a Si dangling bond (backed by one Ge, one O and one Si) near the interface of HfO2/SiO2 on Si0.5Ge0.5(001) strained to Si (0.4 Å into the Si0.5Ge0.5 from interface 4, the lower (001) face of Si0.5Ge0.5 against SiO2, total charge 0, reaction: among the atoms of Si• + HF, a step that breaks Hf-F and forms Si-F) was studied in LC-ωPBE (remark: one path at one site in one model; the reactants have a lower arrangement; not checked against measurements), where its initial-state energy relative to the isolated neutral dangling bond and gas-phase HF equals -1.90 eV.
a Ga dangling bond back-bonded to three N atoms near the interface of SiO2 on the polar faces of Al0.25Ga0.75N (0.6 Å into the Al0.25Ga0.75N from interface 1, the metal face, (0001), of Al0.25Ga0.75N against SiO2, total charge 0, reaction: among the atoms of Ga• + HF, a step that breaks F-H and forms Al-F and O-H) was studied in r²SCAN (remark: one path at one site in one model; an end point may not be fully relaxed; not checked against measurements), where its initial-state energy relative to the isolated neutral dangling bond and gas-phase HF equals -0.63 eV.